| Formula | Case | Method | Remark | Reaction energy of filling the O vacancy (negative if favourable) (from ½F2, charge 0 when empty and +1 when filled, Fermi level at the conduction band minimum) [eV] |
|---|---|---|---|---|
| fluorine incorporated in place of oxygen in a low-density amorphous InGaZnO4 network (mass density 4.75 g/cm³) | averaged across sites | r²SCAN | a learned potential made the glass; not checked against measurements | -4.43 |